Simulation summary

Within transition-state theory on optB88-vdW//r2SCAN+rVV10, the reaction SiH4 → SiH3* + H* on amorphous HfO₂ film surface with an areal OH density of 6.7/nm² (1.19 nm² cell, gas at 10 Pa) (remark: r2SCAN+rVV10 missed its lab check on sticking probabilities; a higher saddle may lie on the way; one patch of a glass that a learned potential made; other bonds change too; the saddle covers only part of the step; with estimated vibrations) is found to have a log10 of the rate constant from the adsorbed state in s⁻¹ at 250 °C of 3.2.
Within HSE06 ΔSCF on r2SCAN+rVV10 geometries, a surface Si atom (bonded to O and 2 C, and to Cl of the adsorbate; 1.4 Å below the adsorbate-free surface's top heavy atom) beside reacted BCl3 (split into CH3BCl2 (with CH3 from the slab, with no bond to the surface) and Cl (on Si)) on α-cristobalite SiO2(101) with 2.4 OSiMe3 and 2.4 OH per nm² (coverage 0.61 per nm²) (remark: its lab check passed, but had no case like this; one of several forms of this termination; other products may be lower) is found to have a Si 2p3/2 core-level binding energy (CLBE, from the surface's pre-adsorption vacuum level, aligned to one measured peak) of 106.71 eV and an E_B(Si 2p3/2) − E_B(substrate Si 2p3/2) of -1.16 eV.
the first intermediate in the aqueous cleavage of the Si-H bond of Si(SiH3)(SnH3)(OH)-H (a cluster model of SiGeSn) by OH⁻ (3 further explicit waters, etchant at 1 mol/L, associative path; at this point: adduct) was studied in B3LYP-D4/C-PCM, where its distance between the central Si and the leaving H equals 1.551 Å.
Within optB88-vdW//r2SCAN+rVV10, an inhibitor layer of 1,3-diisopropylimidazol-2-ylidene (bound by IiPr → C9H15N2* + ½ H2) on bare Ru(0001) surface (1.57 nm² cell) (remark: r2SCAN+rVV10 missed its lab check on layers' densities and losses) is found to have a reaction energy per added molecule from 0 to 0.6 per nm² of -2.32 eV, a reaction energy per added molecule from 0.6 to 1.3 per nm² of -1.94 eV and a reaction energy per added molecule from 1.3 to 1.9 per nm² of -1.10 eV.
Within harmonic transition-state theory on rev-vdW-DF2, SiHCl₃* → SiHCl₂* + Cl* on the Si-terminated (10-11) surface of hexagonal MoSi₂ (remark: this method missed its lab check on barriers; the saddle is mainly another motion than the bond's breaking; further bonds break past the saddle) is found to have a 200 °C forward rate constant, log10(k/s⁻¹) of 8.5, a 300 °C forward rate constant, log10(k/s⁻¹) of 9.1, a 400 °C forward rate constant, log10(k/s⁻¹) of 9.5, a log10 of the reverse rate constant in s⁻¹ at 300 °C, per site at unit coverages of 2.7 and a log10 of the reaction probability per incident gas molecule at 300 °C of -3.6.
Within r2SCAN, a Ga atom (bonded to 4 O; 2.86 Å from the defect) at an O vacancy holding one H (charge -1; as H on metal; the missing O was bonded to 3 Ga; nearest metals Ga at 1.7 Å, Ga at 1.9 Å, Ga at 2.2 Å, Ga at 2.7 Å and Ga at 3.2 Å) in non-crystalline Ga₂O₃ (remark: not checked against measurements; a learned potential made the glass; metals trap two of the electrons, and in HSE06 such forms are almost never as stable as charge +1; without the cell's charged background, about 0.2 eV higher per unit of positive charge; with the core hole its sign may differ) is found to have an initial-state ΔBE(Ga 1s) vs. the Ga mean in the defect-free film of 0.28 eV and an initial-state chemical shift of the Ga 1s XPS binding energy from the same atom's defect-free value of -0.17 eV.
Within RPBE + Boltzmann transport with electron-phonon scattering, tetragonal TaNi₂ (No. 139) (remark: the same calculation in r2SCAN missed its lab check on Hall coefficients for a constant mean free path; the lattice has imaginary phonons at 295 K in one or more functionals) is found to have an ordinary Hall coefficient R_0 at 295 K in a weak field parallel to a (negative for electron-like carriers) of 3.71 ×10⁻¹⁰ m³/C, a low-field ordinary Hall coefficient R_H at 295 K for B ∥ c of 3.60 ×10⁻¹⁰ m³/C, an ordinary Hall coefficient R_0 in the weak-field limit at 295 K, averaged over directions (negative for electron-like carriers) of 3.68 ×10⁻¹⁰ m³/C and a phonon-limited μ_H at 295 K (from directional averages) of 20 cm² V⁻¹ s⁻¹.
An O atom (bonded to 1 In, 1 Ga and 1 Zn; 3.22 Å from the defect) at interstitial H (charge -1; as H on metal; nearest metals In at 1.8 Å, In at 2.8 Å, Ga at 3.0 Å, Zn at 3.2 Å and In at 3.3 Å) in amorphous InGaZnO4 of low density (5.24 g/cm³) was studied in r2SCAN (remark: not checked against measurements; a learned potential made the glass; usually not the lowest form at this charge; includes a lasting rearrangement of the glass; without the cell's charged background, about 0.2 eV higher per unit of positive charge; with the core hole its sign may differ), where its initial-state ΔBE(O 1s) vs. the O mean in the defect-free film equals -0.10 eV and its initial-state chemical shift of the O 1s XPS binding energy from the same atom's defect-free value equals 0.24 eV.
Within PBEsol, rutile TiO2 with 2 Al for Ti and 1 O vacancy in 8 formula units (lowest arrangement found, (110) film at 0% biaxial strain, space group Cm, the ideal rutile cell's axes a ≤ b, single domain at 0 K and fixed strain) (remark: the same calculation in r2SCAN+rVV10 missed its lab check; r2SCAN+rVV10 missed a lab check of how strain shifts anatase's soft mode; undoped rutile TiO2 comes out much too soft) is found to have an induced out-of-plane polarisation at a field of 1 MV/cm, in the softer sense of 2.58 μC/cm2 and a stored energy density at an out-of-plane field of 1 MV/cm in the softer direction of 1.30 J/cm³.
Within r2SCAN+rVV10, the reaction O-H* + Hf(NEtMe)4 → O-Hf(NEtMe)3* + HNEtMe (first ligand exchange) on hydroxylated α-Al₂O₃ substrate, (0001) face, bridging OH site density 15.3 nm⁻² (1.37 nm² cell) (remark: not checked against measurements) is found to have an adsorption energy of the reactant before it reacts (negative values mean binding) of -1.30 eV, a reaction energy from separated reactants to separated products, best site found of -2.19 eV and a reaction energy excluding product desorption (separated reactants to adsorbed products) of -0.82 eV.
SiHF₃(a) → SiHF₂(a) + F(a) on the Mo(111) facet was studied in RPBE//rev-vdW-DF2 (remark: not checked against measurements), where its reaction energy for separately adsorbed reactants and products equals -1.59 eV.
the reactant complex of the gas-phase ligand exchange Sc(MeCp)3 + AlH3 → ScH(MeCp)2 + AlH2(MeCp) (singlet) was studied in ωB97X-D3(BJ), where its length of the Sc–C bond that is cleaved in the reaction equals 2.47 Å, its Mayer bond order (MBO) of the Sc–C bond cleaved during the reaction equals 1.01, its length of the Al–H bond that is cleaved in the reaction equals 1.60 Å, its Mayer bond order (MBO) of the Al–H bond cleaved during the reaction equals 0.95, its d(Sc–H) for the bond formed by the reaction equals 5.41 Å and its Sc-H Mayer bond order (bond formed by the reaction) equals 0.00.
a (10-10) slab in vacuum with 6 cation layers cleaved from bulk wurtzite GaN (space group P6_3mc) (2×1 cell, with 3 H2O taken up on each face per 33 Å² cell) was studied in r2SCAN+rVV10 (remark: not checked against measurements), where its ECoN in cation layer 1 from the surface (mean of both sides) equals 4.0, its ECoN in cation layer 2 from the surface (mean of both sides) equals 4.0 and its ECoN in cation layer 3 from the surface (mean of both sides) equals 4.0.
Within ωB97M-V//ωB97X-D3(BJ), the gas-phase dissociation FeH2(CO)2⁺ (rearranged) → FeH(CO)2 + H⁺ (remark: not checked against measurements; a ground state's spin is unsure) is found to have a D(0 K) of 9.37 eV.
Within r2SCAN+rVV10, the reaction Mo(NtBu)2(NMe2)2 → Mo(NtBu)2(NMe2)* + NMe2* (Mo(NtBu)2(NMe2)2 = bis(tert-butylimido)bis(dimethylamido)molybdenum) at a full inhibitor layer of ethanol (bound by EtOH → C2H5O* + ½ H2; 6.7 per nm²) on bare W(110) surface (1.48 nm² cell) (remark: an unconfirmed saddle; the inhibitors move aside, over an unknown barrier) is found to have a Mo–N distance of the forming or breaking bond in the activated complex of 2.81 Å and a N–W distance of the forming or breaking bond in the activated complex of 2.37 Å.
Within r2SCAN, ZnO (P63mc) with Zr on 6.25% of the Zn sites (2.6×10²¹ cm⁻³) (periodic array of neutral dopants, at the undoped r2SCAN lattice, no spin-orbit coupling) (remark: the same calculation in HSE06 missed its lab check) is found to have a calculated E_g(doped) − E_g(undoped), taken between host-like band edges of -0.156 eV.
BuSH adsorbed on bare monoclinic WO3(001) (coverage 0.92 per nm², intact) was studied in r2SCAN+rVV10 (remark: not checked against measurements), where its adsorption energy (negative if bound) equals -1.25 eV.
the aqueous cleavage of the Si-O bond of Si(CH2SiH3)(OH)2-OSiH3 (a cluster model of a low-k film or a silane's monolayer) by HF with H3O⁺ (3 further explicit waters, etchant at 1 mol/L, its parts already together, associative path) was studied in ωB97M-V/SMD//B3LYP-D4 (remark: this method missed its lab check), where its ΔG for forming the fourth intermediate, an adduct, from the isolated reactants at 25 °C equals 40.7 kJ/mol and its ΔG_PC relative to isolated reactants (T = 25 °C) equals 7.9 kJ/mol.
Within PBEsol Born charges, the cell's unreacted Si-H bonds (1, held in place) around the step N-H* + HfCl4 → N-HfCl3* + HCl on Si(100)-(2×1) with coadsorbed NH₂ and H (one pair per dimer, all NH₂ along one edge of the dimer row) (1.2 nm² cell) (remark: not checked against measurements; rough, from few k-points) is found to have a sum of the infrared intensities of their stretching vibrations before the step, for light polarized along the surface normal of 16 km/mol.
trigonal Pt₂Ga₃ (No. 164) (r2SCAN structure) was studied in LAK + Boltzmann transport with a constant relaxation time (remark: the same calculation in r2SCAN missed its lab check on Hall coefficients for a constant mean free path), where its ordinary Hall coefficient R_0 at 295 K in a weak field parallel to a (negative for electron-like carriers) equals 4.58 ×10⁻¹⁰ m³/C, its low-field ordinary Hall coefficient R_H at 295 K for B ∥ c equals 4.88 ×10⁻¹⁰ m³/C and its ordinary Hall coefficient R_0 in the weak-field limit at 295 K, averaged over directions (negative for electron-like carriers) equals 4.68 ×10⁻¹⁰ m³/C.
Within DLPNO-CCSD(T)/CBS//B3LYP-D4 plus ωB97M-V/SMD solvation with no outer waters, the ligand-exchange equilibrium [Hf(OH)₄(H₂O)₂] + H₄SiO₄ ⇌ [Hf(H₃SiO₄)(OH)₃(H₂O)₂] + H₂O in water (ligand, in any protonation state: silicate) (remark: not checked against measurements, and ωB97M-V/SMD's mean absolute error on binding constants is 8.1 log units) is found to have a common logarithm of the reaction equilibrium constant at 25 °C of 4.1.
Within CCSD(T)//ωB97X-D3(BJ), the gas-phase ion-pair formation e⁻ + Nb(O)Me3 → Nb(O)Me2⁺ + CH3⁻ + e⁻ (remark: not checked against measurements; some of this molecule's thresholds have a large triples correction) is found to have a thermochemical reaction threshold ΔE(0 K) of 10.40 eV.
A Cl atom (bonded to 3 Co of the surface) of reacted HCl (split into Cl (on Co) and H (on Co)) on bare Co(0001) (coverage 1.19 per nm²) was studied in RPBE ΔSCF on r2SCAN+rVV10 geometries (remark: other products may be lower), where its Cl 2p3/2 BE (vs. E_F, one-point calibration to experiment) equals 198.74 eV.
Within r2SCAN, a Ga atom (bonded to 4 O and 1 H; to 4 O without the defect; 1.83 Å from the defect) at an O vacancy holding one H (charge -1; as H on metal; the missing O was bonded to 3 Ga; nearest metals Ga at 1.8 Å, Ga at 1.9 Å, Ga at 2.3 Å, Zn at 3.1 Å and Zn at 3.2 Å) in amorphous Ga-Zn mixed oxide with a molar Ga-to-Zn ratio of 1:1 (remark: such values missed their lab check; a learned potential made the glass; metals trap two of the electrons, and in HSE06 such forms are almost never as stable as charge +1; the sign means little, as η is near 1) is found to have a ⁷¹Ga quadrupolar coupling constant C_Q of -18.8 MHz and an electric-field-gradient (EFG) asymmetry η of 0.97.
the gas-phase reaction RuCl2(CO)3 → RuCl(CO)3 + Cl was studied in a collision-limit estimate on ωB97M(2)//PBE0-D3(BJ) with Lindemann falloff (remark: not checked against measurements), where its log₁₀ k_ub (s⁻¹), upper bound at T = 300 °C and p(N₂) = 100 Pa equals -10.6.
Be-for-W substitution in amorphous W₂N (mean over sites) was studied in r2SCAN (remark: a learned potential made the glass), where its atomic magnetic moment of Be equals 0.0 Bohr magnetons and its d_min(Be–X), X = any neighbouring atom equals 2.28 Å.
Within HSE06 on r2SCAN geometries, In₂O₃:Si (Ia-3, [Si] = 9.5×10²⁰ cm⁻³, 3.12% of In sites) (periodic array of neutral dopants, site beside 6 O, at the undoped r2SCAN lattice, site symmetry -3, no spin-orbit coupling) (remark: not checked against measurements; another form is close in energy, and other methods may prefer it) is found to have a Fermi energy E_F above the conduction-band minimum (CBM) of 1.216 eV.
The reaction La(OCH3)* + F* + Si(CH3)3(OCH3)(g) → La(OCH3)2* + SiF(CH3)3(g) at a top La atom (originally bonded to 9 F) on LaF3(0001) (1.33 nm² cell) was studied in r2SCAN+rVV10 (remark: not checked against measurements), where its energy of reaction for ligand uptake equals -0.01 eV.
Within ωB97X-D3(BJ), gaseous ZrCp(NH2)⁺ (doublet, cation of: amido(cyclopentadienyl)zirconium) is found to have a zero-point energy E_ZP of 2.960 eV.
Within scalar-relativistic CCSD(T), an isolated pair of neutral F and Si atoms (lowest electronic state found, relative to the separate atoms) (remark: not checked against measurements) is found to have an interaction energy ΔE_int at 0.1 Å of 9482.9 eV, an interaction energy ΔE_int at 0.125 Å of 6661.2 eV, an interaction energy ΔE_int at 0.15 Å of 4928.7 eV, an interaction energy ΔE_int at 0.2 Å of 2965.5 eV, an interaction energy ΔE_int at 0.25 Å of 1897.1 eV and an interaction energy ΔE_int at 0.3 Å of 1256.9 eV.
Within harmonic transition-state theory on optB88-vdW//rev-vdW-DF2, the Si₂H₆* + I* -> SiH₃SiH₂* + HI* step on the Si-terminated Mo₃Si(110) slab (remark: the same calculation in rev-vdW-DF2 missed its lab check on barriers; an adsorbate has partly split) is found to have a log10 of the forward rate constant in s⁻¹ at 200 °C, per site at unit coverages of -1.1, a log10 of the forward rate constant in s⁻¹ at 300 °C, per site at unit coverages of 1.6, a log10 of the forward rate constant in s⁻¹ at 400 °C, per site at unit coverages of 3.4 and a log10 of the reverse rate constant in s⁻¹ at 300 °C, per site at unit coverages of 6.9.
Al(CH₃)F₂(a) → Al(CH₃)F(a) + F(a) on the Rh(111) facet was studied in optB88-vdW//rev-vdW-DF2 (remark: this method puts whole depositions too far uphill), where its reaction energy for separately adsorbed reactants and products equals 0.89 eV.